According to DFT (r2SCAN), Na<sub>4</sub>Pt<sub>3</sub> [No. 191] has an imaginary part of the interband dielectric function at 0.5 eV of 21, an imaginary part of the interband dielectric function at 0.75 eV of 20, an imaginary part of the interband dielectric function at 1 eV of 23, an imaginary part of the interband dielectric function at 1.25 eV of 21, an imaginary part of the interband dielectric function at 1.5 eV of 13 and an imaginary part of the interband dielectric function at 2 eV of 6.7.
At the DFT (r2SCAN) level, Pt3Sn4 [R-3m] shows an imaginary part of the interband dielectric function at 3 eV of 17 and an imaginary part of the interband dielectric function at 5 eV of 7.6.
At the DFT (r2SCAN) level, BaPt2Ge2 [Cmcm] shows an imaginary part of the interband dielectric function at 0.5 eV of 12, an imaginary part of the interband dielectric function at 0.75 eV of 12, an imaginary part of the interband dielectric function at 1 eV of 14, an imaginary part of the interband dielectric function at 1.25 eV of 15, an imaginary part of the interband dielectric function at 1.5 eV of 17 and an imaginary part of the interband dielectric function at 2 eV of 21.
According to r2SCAN+rVV10, Ag3ThBr2Cl6 [C2/m] has an imaginary part of the interband dielectric function at 3 eV of 0.42 and an imaginary part of the interband dielectric function at 5 eV of 1.8.
According to r2SCAN+rVV10, Ag<sub>3</sub>Sc<sub>3</sub>TiTe<sub>8</sub> [No. 166] has an imaginary part of the interband dielectric function at 3 eV of 12 and an imaginary part of the interband dielectric function at 5 eV of 6.2.
At the DFT (r2SCAN) level, ordered Hf<sub>0.5</sub>Ti<sub>1.5</sub>Pd [No. 99] shows an imaginary part of the interband dielectric function at 0.5 eV of 33, an imaginary part of the interband dielectric function at 0.75 eV of 41, an imaginary part of the interband dielectric function at 1 eV of 38, an imaginary part of the interband dielectric function at 1.25 eV of 33, an imaginary part of the interband dielectric function at 1.5 eV of 37 and an imaginary part of the interband dielectric function at 2 eV of 25.
According to DFT (r2SCAN), FeCoAl<sub>2</sub> [No. 123] has an imaginary part of the interband dielectric function at 3 eV of 10 and an imaginary part of the interband dielectric function at 5 eV of 8.5.
According to DFT (r2SCAN), Li<sub>2</sub>PtAl<sub>2</sub> [No. 166] has an imaginary part of the interband dielectric function at 3 eV of 4.1 and an imaginary part of the interband dielectric function at 5 eV of 9.8.
At the DFT (r2SCAN) level, Li3Sc2HfS6 [C2/m] shows an imaginary part of the interband dielectric function at 3 eV of 1.1 and an imaginary part of the interband dielectric function at 5 eV of 5.4.
According to DFT (r2SCAN), ScZrFe<sub>2</sub> [No. 225] has an imaginary part of the interband dielectric function at 0.5 eV of 37, an imaginary part of the interband dielectric function at 0.75 eV of 30, an imaginary part of the interband dielectric function at 1 eV of 29, an imaginary part of the interband dielectric function at 1.25 eV of 39, an imaginary part of the interband dielectric function at 1.5 eV of 37 and an imaginary part of the interband dielectric function at 2 eV of 25.
According to DFT (r2SCAN), Ba<sub>2</sub>Mg<sub>3</sub>AgSn<sub>4</sub> [No. 115] has an imaginary part of the interband dielectric function at 0.5 eV of 51, an imaginary part of the interband dielectric function at 0.75 eV of 21, an imaginary part of the interband dielectric function at 1 eV of 11, an imaginary part of the interband dielectric function at 1.25 eV of 6.4, an imaginary part of the interband dielectric function at 1.5 eV of 7.8 and an imaginary part of the interband dielectric function at 2 eV of 14.
According to DFT (r2SCAN), Zr<sub>3</sub>PdPt<sub>2</sub>Ga<sub>2</sub>Al [No. 38] has an imaginary part of the interband dielectric function at 0.5 eV of 8.9, an imaginary part of the interband dielectric function at 0.75 eV of 21, an imaginary part of the interband dielectric function at 1 eV of 34, an imaginary part of the interband dielectric function at 1.25 eV of 26, an imaginary part of the interband dielectric function at 1.5 eV of 24 and an imaginary part of the interband dielectric function at 2 eV of 31.
At the DFT (r2SCAN) level, Ca<sub>4</sub>Ni<sub>3</sub>Cu [No. 25] shows an imaginary part of the interband dielectric function at 0.5 eV of 61, an imaginary part of the interband dielectric function at 0.75 eV of 36, an imaginary part of the interband dielectric function at 1 eV of 24, an imaginary part of the interband dielectric function at 1.25 eV of 18, an imaginary part of the interband dielectric function at 1.5 eV of 17 and an imaginary part of the interband dielectric function at 2 eV of 13.
At the DFT (r2SCAN) level, Sc<sub>2</sub>MnGeC [No. 123] shows an imaginary part of the interband dielectric function at 3 eV of 14 and an imaginary part of the interband dielectric function at 5 eV of 8.2.
At the DFT (r2SCAN) level, BaCa2Mg2Ga2 [R-3m] shows an imaginary part of the interband dielectric function at 0.5 eV of 20, an imaginary part of the interband dielectric function at 0.75 eV of 21, an imaginary part of the interband dielectric function at 1 eV of 24, an imaginary part of the interband dielectric function at 1.25 eV of 19, an imaginary part of the interband dielectric function at 1.5 eV of 18 and an imaginary part of the interband dielectric function at 2 eV of 20.
According to DFT (r2SCAN), Sr<sub>2</sub>Pd<sub>2</sub>Zn [No. 71] has an imaginary part of the interband dielectric function at 0.5 eV of 27, an imaginary part of the interband dielectric function at 0.75 eV of 29, an imaginary part of the interband dielectric function at 1 eV of 27, an imaginary part of the interband dielectric function at 1.25 eV of 19, an imaginary part of the interband dielectric function at 1.5 eV of 12 and an imaginary part of the interband dielectric function at 2 eV of 8.4.
According to DFT (r2SCAN), SrAgZnAl<sub>2</sub> [No. 44] has an imaginary part of the interband dielectric function at 0.5 eV of 45, an imaginary part of the interband dielectric function at 0.75 eV of 31, an imaginary part of the interband dielectric function at 1 eV of 17, an imaginary part of the interband dielectric function at 1.25 eV of 20, an imaginary part of the interband dielectric function at 1.5 eV of 20 and an imaginary part of the interband dielectric function at 2 eV of 15.
According to DFT (r2SCAN), Mg<sub>5</sub>Pt<sub>6</sub>Zn [No. 65] has an imaginary part of the interband dielectric function at 3 eV of 11 and an imaginary part of the interband dielectric function at 5 eV of 5.1.
According to DFT (r2SCAN), Ti<sub>2</sub>VCo [No. 225] has an imaginary part of the interband dielectric function at 0.5 eV of 40, an imaginary part of the interband dielectric function at 0.75 eV of 19, an imaginary part of the interband dielectric function at 1 eV of 19, an imaginary part of the interband dielectric function at 1.25 eV of 22, an imaginary part of the interband dielectric function at 1.5 eV of 20 and an imaginary part of the interband dielectric function at 2 eV of 26.
At the r2SCAN+rVV10 level, YSc<sub>6</sub>Te<sub>8</sub> [No. 225] shows an imaginary part of the interband dielectric function at 0.5 eV of 12, an imaginary part of the interband dielectric function at 0.75 eV of 5.0, an imaginary part of the interband dielectric function at 1 eV of 4.4, an imaginary part of the interband dielectric function at 1.25 eV of 3.5, an imaginary part of the interband dielectric function at 1.5 eV of 2.2 and an imaginary part of the interband dielectric function at 2 eV of 3.9.
At the DFT (r2SCAN) level, ScRh<sub>2</sub>Ge [No. 139] shows an imaginary part of the interband dielectric function at 0.5 eV of 12, an imaginary part of the interband dielectric function at 0.75 eV of 14, an imaginary part of the interband dielectric function at 1 eV of 14, an imaginary part of the interband dielectric function at 1.25 eV of 13, an imaginary part of the interband dielectric function at 1.5 eV of 14 and an imaginary part of the interband dielectric function at 2 eV of 16.
According to DFT (r2SCAN), CeMnAl<sub>2</sub> [No. 63] has an imaginary part of the interband dielectric function at 0.5 eV of 32, an imaginary part of the interband dielectric function at 0.75 eV of 33, an imaginary part of the interband dielectric function at 1 eV of 35, an imaginary part of the interband dielectric function at 1.25 eV of 32, an imaginary part of the interband dielectric function at 1.5 eV of 30 and an imaginary part of the interband dielectric function at 2 eV of 21.
At the DFT (r2SCAN) level, ZrPd<sub>14</sub>Au [No. 123] shows an imaginary part of the interband dielectric function at 0.5 eV of 102, an imaginary part of the interband dielectric function at 0.75 eV of 67, an imaginary part of the interband dielectric function at 1 eV of 50, an imaginary part of the interband dielectric function at 1.25 eV of 43, an imaginary part of the interband dielectric function at 1.5 eV of 30 and an imaginary part of the interband dielectric function at 2 eV of 19.
At the DFT (r2SCAN) level, Au<sub>5</sub>Zn<sub>2</sub>In [No. 65] shows an imaginary part of the interband dielectric function at 3 eV of 7.9 and an imaginary part of the interband dielectric function at 5 eV of 4.0.